r²SCAN+rVV10 gives Ni₂MoSe₅ (space group P312) a theoretical band gap of 0.00 eV. r²SCAN+rVV10 predicts that Bi2ZnZrO6 (space group P21) has a density of 7.99 g/cm³, an energy above competing phases of 79 meV/atom and a cohesive energy of 5.05 eV/atom. r²SCAN+rVV10 gives YRhGaSb3 (space group P4mm) a volume of 23.8 Å³ per atom. r²SCAN+U predicts that Mg₁₁Mn₇Fe₂GaRhGe₈O₄₀ (space group R3m) has an energy of formation of -2.30 eV per atom. DFT (r2SCAN) gives MnCoIr₂ (space group P6₃/mmc) a density of 15.34 g/cm³, an energy above competing phases of 138 meV/atom, a cohesive energy of 5.66 eV/atom and a states at Fermi level of 0.66 per eV per atom. r²SCAN+rVV10 predicts that YRu3P4 (space group P21/c) has an energy of formation of -0.89 eV per atom. DFT (r2SCAN) gives Mn₄N₃ (space group Pm3̄m) a largest atomic moment of 3.33 μB, a magnetisation of 0.02 T, a size of the spin polarisation at Fermi level of 17 % and a lead of parallel spins over the best other order of -124 meV per magnetic atom. DFT (r2SCAN) gives Fe₂CoPd (space group Fm3̄m) a largest atomic moment of 3.24 μB, a magnetisation of 1.95 T, a size of the spin polarisation at Fermi level of 79 % and a lead of parallel spins over the best other order of 145 meV per magnetic atom. DFT (r2SCAN) gives CaMn₂Co₅ (space group R3̄m) a largest atomic moment of 3.51 μB, a magnetisation of 0.00 T, a size of the spin polarisation at Fermi level of 0.00 % and a lead of parallel spins over the best other order of -5 meV per magnetic atom. DFT (r2SCAN) gives Mo₂TcB₂ (space group P4/mbm) an energy of formation of -0.39 eV per atom. DFT (r2SCAN) predicts that TiGa₂Sn₂ (space group Amm2) has a density of 6.57 g/cm³, an energy above competing phases of 85 meV/atom, a cohesive energy of 3.58 eV/atom and a states at Fermi level of 0.36 per eV per atom. r²SCAN+rVV10 gives LaHfSbO6 (space group P21/c) an energy of formation of -3.06 eV per atom.